Calculated properties

rock-salt PbSe (Fm-3m) by DFT-r2SCAN => vL (polycrystal) 3.362 km/s, transverse acoustic velocity vT in polycrystalline form 1.914 km/s, ΘD (elastic) 205.0 K; vs experiment: longitudinal speed of sound 3200 m/s (300 K, ultrasonic pulse-echo), transverse speed of sound 1750 m/s (300 K, ultrasonic pulse-echo), Debye temperature 138 K (200 K, calorimetric)
CaPt₂Sb₂ (P4/nmm, tetragonal) by DFT-r2SCAN => formation energy per atom -0.77 eV/atom
LaTeO (Cmce, orthorhombic) by SevenNet-l3i5 (machine-learned potential) => ΘD (elastic) 243.4 K
ordered Mg₀.₅Cd₀.₅S (I4̄2d, tetragonal) by DFT-PBEsol => V/N 23.6 Å³/atom